The reaction O-H* + Sn(OtBu)4 → O-Sn(OtBu)3* + tBuOH (first ligand exchange) on hydroxylated rutile-SnO₂(110) carrying 4.7 terminal OH nm⁻² and 4.7 bridging OH nm⁻² (1.29 nm² cell) was studied in r2SCAN+rVV10 (remark: sensitive to the slab's thickness), where its zero-point correction to the reaction energy (from the separated reactants to the separated products) equals 0.01 eV. Within PBEsol on HSE06 geometries, a Mn atom occupying a La lattice site (Mn_La) in hexagonal La₂O₃ (charge 0, spin 2, about C1 symmetry, nucleus: Mn with 4 O at 1.89 to 1.93 Å, part of the defect and with the most spin) (remark: transition-metal guests' couplings missed their lab check; the orbital term is left out, and may be large) is found to have an isotropic ⁵⁵Mn hyperfine coupling a of 31.1 MHz and an axial ⁵⁵Mn hyperfine coupling b (A∥ = a + 2b) of 22.9 MHz. An O vacancy with added H (charge +1; 0.8 Å into the orthorhombic Hf0.5Zr0.5O2 from the interface; nearest its centre are H at 0.0 Å, Zr at 2.0 Å and Hf at 2.0 Å) in a stack of orthorhombic Hf₀.₅Zr₀.₅O₂(100) film on an amorphous SiO₂ substrate was studied in PBEsol on HSE06 geometries (remark: atoms' shifts narrowly missed their lab check; one small model of the interface; the alloy is an ordered stand-in), where its initial-state Zr 3d binding-energy shift caused by the defect (one atom 2.0 Å from the defect's centre) equals 0.63 eV, its initial-state Hf 4f binding-energy shift caused by the defect (one atom 2.0 Å from the defect's centre) equals 0.48 eV, its initial-state O 1s binding-energy shift caused by the defect (one atom 2.4 Å from the defect's centre) equals 0.38 eV, its initial-state O 1s binding-energy shift caused by the defect (one atom 2.5 Å from the defect's centre) equals 0.30 eV, its initial-state O 1s binding-energy shift caused by the defect (one atom 2.6 Å from the defect's centre) equals 0.30 eV and its initial-state O 1s binding-energy shift caused by the defect (mean over 2 atoms 2.7 Å from the defect's centre) equals 0.25 eV. Within DFT-PBEsol, the band of the symmetric Co-O stretch of O bonded to two Co and Mo (one mode per cell) at the reacting site after the step MoO2Cl2 → MoO2Cl* + Cl* on clean Co(0001) (0.8 nm² cell) (remark: such values missed their lab check in r2SCAN+rVV10; the product may have lower forms) is found to have a harmonic wavenumber of 347 cm-1. A Fe atom occupying a Si lattice site (Fe_Si) in β-SiC (charge +1, 1 unpaired electron) was studied in HSE06 (partly with r2SCAN force constants) + T-matrix (remark: not checked against measurements; the defect's scattering is probably a little low; a charged defect's resonance can depend on the cell's size; leaves out scattering by the defect's spin or reorientation; from a small supercell, whose images affect the defect strongly), where its lowest resonant phonon-scattering frequency (sharp or broad, from the scattering phase shifts) equals 6.4 THz. an interstitially incorporated N₂ molecule in amorphous gallium-zinc oxide (Ga:Zn molar ratio of 2:1) (mean over sites beside voids, Fermi level at the conduction band minimum, against N2 gas) was studied in DFT-r2SCAN (remark: a learned potential made the glass; not checked against measurements; without dispersion), where its formation energy (charge 0) equals 0.52 eV. the reaction AlCpCl2* → AlCpCl* + Cl* on Al-terminated NiAl(100) was studied in harmonic transition-state theory on optB88-vdW//rev-vdW-DF2 (remark: the same calculation in rev-vdW-DF2 missed its lab check on barriers; an adsorbate's ring lies on the surface, and has nearly left its metal), where its log10 of the forward rate constant in s⁻¹ (200 °C) equals 9.3, its log10 of the forward rate constant in s⁻¹ (300 °C) equals 9.9, its log10 of the forward rate constant in s⁻¹ (400 °C) equals 10.3 and its log10 of the backward rate constant in s⁻¹ (300 °C, per site at unit coverages) equals 8.6. Within rev-vdW-DF2, atomic F overlayer on the Al-Ru co-terminated (110) face of RuAl (1.01 nm² cell) (remark: at best metastable in rev-vdW-DF2) is found to have a work function (11.8 per nm²) of 6.05 eV and a mean Bader charge per adsorbate (11.8 per nm²) of -0.82 e. Within PBEsol at r2SCAN's lattice, Cu on Zn's site next to N on O's site in wurtzite ZnO in P63mc (charge -1, C3v symmetry, local vibrational mode: the 2nd highest of 2, degenerate) (remark: its lab check passed, but had no case like this; may lie within the host's longitudinal optical band) is found to have a harmonic wavenumber of 584 cm-1. An Au atom occupying an In lattice site (Au_In) in In1 Sb1 was studied in r2SCAN+rVV10 with HSE06 band edges (remark: this method missed its lab check), where its highest stable charge equals 0.00 e. Within DFT-r2SCAN, an O atom (bonded to 1 In and 3 Zn; 2.78 Å from the defect) at an O vacancy (charge 0; the missing O was bonded to 1 In and 3 Zn; nearest metals Zn at 1.5 Å, Zn at 1.5 Å, In at 2.1 Å, Zn at 2.5 Å and Zn at 3.0 Å) in amorphous indium-zinc oxide (1:3 In:Zn) (remark: such values missed their lab check; a learned potential made the glass; it may ionize in a larger cell) is found to have a quadrupole coupling C_Q of ¹⁷O of -3.29 MHz and a field-gradient asymmetry η of 0.45. an extra Ti atom in amorphous Si3N4 (charge +4, Fermi level at mid-gap, mean over cells' lowest sites) was studied in DFT-r2SCAN (remark: not checked against measurements; a learned potential made the glass; the guest binds to a flaw of the glass in some cells), where its solution energy (against bulk Ti) equals 3.17 eV and its solution energy (against a free Ti atom) equals -1.47 eV. A P atom occupying an O lattice site (P_O) in Ga1 In1 O4 Zn1 in R3m (ordered model, (3 Ga + 1 Zn)-coordinated O site, charge -1, no free-carrier scattering, 1e20 defects/cm³) was studied in HSE06 (partly with r2SCAN force constants) + T-matrix and Boltzmann transport (remark: the same calculation in r2SCAN missed its lab check on dopants that give free carriers; the defect's scattering is probably a little low; the real, disordered material conducts heat much less well), where its mean phonon-defect scattering rate (0.5 THz) equals 0.17 ns⁻¹ and its mean phonon-defect scattering rate (1 THz) equals 4.4 ns⁻¹. single Hf atom on freestanding 1T-SnS₂ monolayer with one S vacancy in the top S layer was studied in RPBE on r2SCAN+rVV10 geometries (remark: the same calculation in r2SCAN+rVV10 missed its lab check; a lower state that displaces an atom of the sheet isn't counted), where its energy relative to an adatom on the pristine sheet (at its deepest site) equals -2.25 eV. Within DD-RSH-CAM, a Pd interstitial defect (Pdᵢ) in greenockite (CdS) (remark: a lower state may be missing; this method missed its lab check on levels) is found to have a zero phonon line (electron capture at charge +1) of 1.48 eV, a relaxation energy (electron capture at charge +1) of 0.45 eV, a mean phonon energy (electron capture at charge +1) of 24 meV, a lower bound on the Huang Rhys factor (electron capture at charge +1) of 18.8, a classical barrier to nonradiative capture (electron capture at charge +1) of 0.60 eV and an emission peak if radiative (electron capture at charge +1) of 1.04 eV. O interstitial in an amorphous Ga-Zn mixed oxide (Ga:Zn = 1:2 by moles of metal) (at a site where it rests at charge 0 as a peroxide ion, with O bonded to Ga at 1.94 Å, Ga at 1.94 Å, and O bonded to Zn at 2.05 Å, Zn at 2.06 Å, Fermi level at the conduction band minimum, against ½O2) was studied in DFT-r2SCAN (remark: a learned potential made the glass; not checked against measurements, and a related check on crystals missed; one site in one model; a lower form exists; includes a lasting rearrangement of the glass), where its formation energy (charge -2) equals -1.79 eV. A Zn atom (bonded to 4 O; to 5 O without the defect; 3.41 Å from the defect) at interstitial H (charge -1; as H on metal; nearest metals Zn at 1.5 Å, Zn at 1.8 Å, Zn at 1.9 Å, Zn at 2.9 Å and Zn at 3.4 Å) in amorphous In-Ga-Zn oxide (In:Ga:Zn = 2:1:3) was studied in HSE06 on r2SCAN geometries (remark: such values missed their lab check; a learned potential made the glass; usually not the lowest form at this charge; includes a lasting rearrangement of the glass; the sign means little, as η is near 1), where its quadrupole coupling C_Q of ⁶⁷Zn equals -31.2 MHz. Within DFT-r2SCAN, a freestanding 0.66 nm (100) film of Co1 Si1 in P2₁3 (12 atomic layers, both faces Co/Si-terminated and cut 0.87 Å above the next Co/Si layer, with 5.2 Cl atoms/nm² adsorbed in an ordered layer on the top face) (remark: magnetic here, unlike the bulk, perhaps spuriously) is found to have a height of Cl above the film's highest atom of 1.90 Å, a shortest distance from adsorbed Cl to Si of 2.21 Å and a shortest distance from adsorbed Cl to Co of 2.38 Å. Within DFT-r2SCAN, Co substituting for Al at the coincidence interface of Al-terminated θ-CuAl2(001) with TiN(001) (one solute atom per 0.72 nm², matched at 1:4 surface cells, rotated by 0°, TiN strained by 0.3% and 0.3%) (remark: not checked against measurements; an idealized interface, with no sites tried inside the TiN) is found to have a segregation energy from a substitutional site in bulk CuAl2 (negative if bound) (most stable site) of -0.77 eV. Within HSE06 ΔSCF, a Si atom (bonded to 4 N at 1.66 to 1.76 Å; 3.4 Å from the defect's centre; 3.3 Å into the amorphous Si3N4 from the interface at the N face (000-1) of GaN) at an N vacancy (charge -1; 4.0 Å into the amorphous Si3N4 from the interface at the N face (000-1) of GaN) in a stack of GaN capped with Si₃N₄ on its polar surfaces (remark: atoms' shifts narrowly missed their lab check; one small model of the interface; a bond of the stack has broken; the frozen core made Si's shifts 12% too large in test molecules) is found to have a core-level Si 2p binding-energy shift (relative to the mean line inside the amorphous Si3N4 without the defect) of -0.99 eV. A Ni interstitial defect (Niᵢ) in bixbyite In₂O₃ in Ia3̄ (charge +2, 2 unpaired electrons, no free-carrier scattering) was studied in r2SCAN + T-matrix and Boltzmann transport (remark: this method missed its lab check on dopants that give free carriers; the defect's scattering is probably a little low; leaves out scattering by the defect's spin or reorientation), where its lattice thermal conductivity at 300 K (1e17 defects/cm³) equals 13.4 W/(m K), its lattice thermal conductivity at 300 K (1e18 defects/cm³) equals 13.4 W/(m K), its lattice thermal conductivity at 300 K (1e19 defects/cm³) equals 13.1 W/(m K), its lattice thermal conductivity at 300 K (1e20 defects/cm³) equals 11.4 W/(m K) and its lattice thermal conductivity at 300 K (1e21 defects/cm³) equals 7.21 W/(m K). The band of the torsion of OH bonded to Hf (one mode per cell) at the reacting site after the step O-HfI3* + H2O → O-HfI2(OH)* + HI (earlier: HfI4 binds at O-H and loses I as HI) on α-cristobalite SiO2(101) with 4.9 single silanols per nm² (1.6 nm² cell) was studied in r2SCAN+rVV10 (remark: the product may have lower forms; less sure, as it couples to atoms that were held), where its share of the named motion in the band equals 77 %. a substrate-free Hf₀.₅Zr₀.₅O₂ film 6 cation layers thick, cut parallel to the (001) plane of the monoclinic P21/c crystal (Hf and Zr in alternate planes, 2×1 cell, bare, doped with 1 Ge for Hf per 53 Å² cell, dopants in the second cation layer at the face with the lower vacuum level before doping) was studied in r2SCAN on r2SCAN+rVV10 geometries (remark: not checked against measurements), where its solution energy (taking up rutile GeO2 and giving off monoclinic HfO2) equals 0.506 eV per Ge and its change on doping in the vacuum-level step (face with the higher vacuum level before doping minus face with the lower vacuum level before doping) equals -0.12 eV. Within ωB97M-V/SMD//B3LYP-D4, Ge-Si bond oxidation by H₂O₂ + HF in water (SiGe, cluster model Ge(SiH₃)₃-SiH₃) (3 further explicit waters, etchant at 1 mol/L, its parts already together, multistep oxidation) (remark: this method missed its lab check; the change with temperature is unreliable; ωB97M-V's barriers for Ge and SiGe are far above those from measured etch rates) is found to have a Gibbs energy barrier at 80 °C (largest rise from the reactants or any minimum reached first) of 128.6 kJ/mol and a log10 of the Eyring rate per bond in s⁻¹ (80 °C, 1 mol/L of preassociated etchant) of -6.2. Ga on Al's site next to interstitial H in θ-Al2O3 in C2/m (charge -1, C1 symmetry, local vibrational mode: the highest of 3, an asymmetric Al-H-Al stretch) was studied in DFT-r2SCAN, where its share of the mode's kinetic energy (on the defect's H) equals 0.98. the reaction Ir(Me-amd)(CO)2* + O* → Ir(CH3NC(CH3)NCH2)(CO)2* + OH* on Ir(111) precovered with 7.4 O per nm² (1.61 nm² cell, Me-amd: N,N'-dimethylacetamidinate) was studied in harmonic transition-state theory on optB88-vdW//rev-vdW-DF2 (remark: the same calculation in rev-vdW-DF2 missed its lab check on clean surfaces' barriers; may be too fast, as any rise to the separated fragments isn't counted), where its log10 of the forward rate constant in s⁻¹ (200 °C, per site at unit coverages) equals 6.2, its log10 of the forward rate constant in s⁻¹ (300 °C, per site at unit coverages) equals 7.7 and its log10 of the forward rate constant in s⁻¹ (400 °C, per site at unit coverages) equals 8.8. Within HSE06-D3(BJ)//r2SCAN+rVV10, the ligand transfer F* + Hacac → acac* + HF, which hands acac to a top Hf atom (originally bonded to 6 F) on HfF₄ (1̄11) (1.78 nm² cell) (remark: not checked against measurements) is found to have an adsorption energy before reaction (negative if bound) of -1.59 eV, a reaction energy (from the separated reactants to the separated products) of -0.90 eV, a reaction energy (from the separated reactants to the adsorbed products, before desorption) of -1.25 eV and a desorption energy of the gaseous product of 0.35 eV. Within rev-vdW-DF2, a 5-atom tin nucleus on the surface of monolayer MoSe₂ (unreacted with the surface) (remark: the same calculation in r2SCAN+rVV10 missed its lab check) is found to have an energy of the heaped or upright form less the flat-lying form of -0.71 eV. AlAs (F-43m) with Se on 1.56% of the As sites (3.4×10²⁰ cm⁻³) (periodic array of neutral dopants, at the undoped r2SCAN lattice, no spin-orbit coupling) was studied in LAK on r2SCAN geometries (remark: the same calculation in HSE06 missed its lab check), where its optical effective mass (undoped host with as many electrons in rigid bands) equals 0.404 m_e and its unscreened plasma energy (undoped host with as many electrons in rigid bands) equals 1.08 eV. Within HSE06 on r2SCAN geometries, a Ga atom (bonded to 4 O; to 5 O without the defect; 3.68 Å from the defect) at an O vacancy (charge 0; the missing O was bonded to 1 In, 1 Ga and 1 Zn; nearest metals Zn at 1.6 Å, Ga at 1.6 Å, In at 2.2 Å, Ga at 3.2 Å and Ga at 3.7 Å) in amorphous oxide with a metal composition of In:Ga:Zn = 3:2:1 (remark: such values missed their lab check; a learned potential made the glass; the sign means little, as η is near 1) is found to have a quadrupole coupling C_Q of ⁷¹Ga of 23.7 MHz. The (111) surface of GaP in F-43m (18.9 Å slab, relaxed in the 1×1 cell, cut between atomic planes 2.36 Å apart, with Ga outermost on one side and P on the other, on the side cut with P outermost, for the outermost P atom) was studied in DFT-r2SCAN (remark: may depend on the slab's thickness), where its outward displacement from the bulk site equals -0.06 Å, its lateral displacement from the bulk site equals 0.00 Å, its Bader charge equals -0.72 e, its shortest P-Ga distance equals 2.322 Å and its atomic magnetic moment equals 0.14 μB. The reaction Al-O + HF → Al-F + H-O of one molecule with one Al-O bond in amorphous LaAlO3 (at one 1.78 Å bond picked for a low transition state, with the attacked Al bonded to 4 O, and the leaving O to 3 Al and 1 La at angles of 91°, 92° and 175° to the bond) was studied in PBE0-D3(BJ) on r2SCAN+rVV10 geometries (remark: a learned potential made the glass; the molecule falls apart with no barrier; the attacked bond doesn't fully break), where its calculated gap of the cell at Γ (in the product) equals 6.08 eV.